Simulation summary

MgSn<sub>2</sub>O<sub>3</sub>(010) surface (P2<sub>1</sub>/m, No. 11) (4.0 Å film) was studied in GGA-PBE, where its mean distance to the nearest neighbour equals 2.056 Å, its distance between the film's outermost nuclei equals 2.580 Å and its shortest distance between two atoms equals 1.970 Å.